crystal	symmetry	case	theory	result
Hf2GaSb3	P-4m2, No. 115	-	anisotropic Eliashberg theory in r2SCAN	superconducting temperature by anisotropic Eliashberg theory in r2SCAN 0.5 K
Ca2GeO4	Pnma, No. 62	-	HSE	electronic permittivity 2.86; lowest optical vibration at Γ 71 cm⁻¹; highest vibration at Γ, with the longitudinal shift 820 cm⁻¹
YCuSb2	P4/nmm	-	r2SCAN+rVV10	energy of formation -0.7 eV/atom
SrSi4O9	P321, No. 150	(11-21) slab	r²SCAN	surface energy 1.1 J/m2
GeTeS	P21/c	(100) surface	r2SCAN+rVV10	surface energy 0.1 J/m2
Ti4Al2CN	P-3m1	-	phonons alone in r2SCAN, at 300 K	mean free path of electrons at 300 K in r2SCAN, with any correction for spin-orbit coupling 6.9 nm; phonon-limited resistivity at 300 K in r2SCAN, with any correction for spin-orbit coupling 31.28 μΩ cm
LiTiPd6	P4/mmm, No. 123	-	r²SCAN	resistivity at 300 K of a square wire 8 nm wide in r2SCAN, with any correction for spin-orbit coupling 39.0 μΩ cm; Drude lifetime of the electrons at 300 K in r2SCAN, with any correction for spin-orbit coupling 9.0 fs; phonon-limited resistivity at 77 K by Ziman's formula 5.11 μΩ cm; plasma energy in r2SCAN, with any correction for spin-orbit coupling 4.39 eV; rise of the phonon-limited resistivity with temperature at 300 K in r2SCAN, with any correction for spin-orbit coupling 0.353 % per K; ratio of the highest to the lowest resistivity by direction in r2SCAN, with any correction for spin-orbit coupling 1.25
Mn2GeO4	Fd-3m, No. 227	-	r2SCAN+U	shear modulus 70 GPa; Young's modulus 185 GPa